compound & symmetry & case & method & result \\
\hline
tetragonal PbBeSb$_{2}$ & I-42d & +2% biaxial strain in the (100) plane & HSE06 & calculated bandgap 0.0 eV \\
tetragonal InLa$_{2}$BaN & P4/mmm & - & HSE06 & B$_{0}$ 55 GPa \\
monoclinic Ru$_{3}$W$_{5}$ & Pm & on the lattice of W5Mo3 & LDA & electronic density of states near the Fermi level (within about 0.2 eV) 0.906 states/eV per atom \\
tetragonal GaZn$_{2}$AuSr & I4mm & - & PBEsol & V/N 20 Å^3/atom \\
cubic Pt$_{7}$Sc & Fm-3m & - & PBEsol & enthalpy of formation -0.5 eV/atom \\
orthorhombic Bi$_{3}$Co$_{4}$La$_{2}$As & Amm2 & - & r2SCAN & magnetization M 0.6 μ_B/atom \\
orthorhombic GeSiO$_{4}$ & C222$_{1}$ & - & LDA & calculated bandgap 4.2 eV \\
trigonal Zn$_{2}$HgCdSe$_{4}$ & P3m1 & - & Stillinger-Weber (force field) & lowest ω$_{opt}$(Γ) (< 0 if imaginary) 41.19 cm⁻¹ \\